DFT results

When a film with its surfaces parallel to the (11-20) planes of C4 V1 W1 Zr2 (roughly 8 Å in thickness, outermost Zr sites occupied by Ta) is calculated with HSE (remark: doubtful: the cells may differ in a second way, such as a distortion that only some of them made, so their differences needn't come from the stated change), the electron work function is 4.07 eV. When tetragonal Cu5 Pt7 (space group P4mm) is calculated with PET-OMat-S (machine-learned potential), the C44 is 81.60 GPa and the Poisson's ratio (Voigt–Reuss–Hill average) is 0.363. When cubic Ga1 Hf6 In1 N1 (space group F-43m) is calculated with SCAN, the average DOS within approximately ±0.4 eV of the Fermi level is 0.722 states/eV per atom and the mixing enthalpy with respect to Fm-3m Hf6In2N and Fm-3m Hf6Ga2N is 8.342 meV per atom. When orthorhombic Cu1 Mg5 Rh6 (001) (space group Immm) (6.5 Å thick film) is calculated with HSE12, the average DOS within approximately ±0.2 eV of the Fermi level is 0.537 states/eV per atom. When hexagonal Ba4 Cu1 Ir1 Zn2 (space group P-6m2) is calculated with HSEsol, the average DOS within approximately ±0.2 eV of the Fermi level is 0.560 states/eV per atom. When Hf at a substitutional site (HfW) (12-fold site) in beta-tungsten (on 1 of 32 sublattice sites) is calculated with HISS, the average DOS within approximately ±0.4 eV of the Fermi level is 0.341 states/eV per atom. When triclinic Al8 Ga2 V1 (space group P-1) is calculated with PET-OMAD-S (machine-learned potential), the enthalpy of formation is -0.06 eV/atom. We ran TM on tetragonal Mg5 Y1 (101) (space group P4/mmm) (6.7 Å thick film) and found that its electron work function is 3.60 eV.